Computed values

gallium nitride, iron–nitrogen complex (Fe(Ga)–N(i)), q = 0, point group Cs by r²SCAN -> length of the defect's N-N bond 1.325 angstrom, net integrated spin magnetization 4 Bohr magnetons